DFT results

crystal; symmetry; case; theory; remark; γ_surf [J m-2]
SbTe2(11-20) surface; P-3m1; -; r²SCAN+D4; perhaps lowered by a distortion; 0.24
Mg3Hg(SO4)4; P-4m2; (100) surface; DFT-r2SCAN; -; 0.26
In20N24Sn3(0001) surface; P31m; -; DFT-r2SCAN; -; 1.59
gallium monotelluride(001) surface; Cmc21; -; r²SCAN+D4; -; 0.11
AsSTa8(001) surface; Pmma; -; DFT-r2SCAN; -; 0.12
Ba3Fe2O8Ti(110) surface; P4/mmm; -; r²SCAN+U; -; 0.95
CsIr2Si2(001) surface; I4/mmm; terminated at a different atomic plane; r²SCAN+rVV10; -; 0.69
BiFeNiS2Sb(010) surface; P21; -; r²SCAN+rVV10; -; 0.74